First-principles data

Within GGA-PBEsol, zinc-blende Ge0.5Si0.5 is found to have an index of refraction from the PBEsol high-frequency dielectric constant of 4.13 and an energy of the lowest phonon connecting the band edges of 12.1 meV.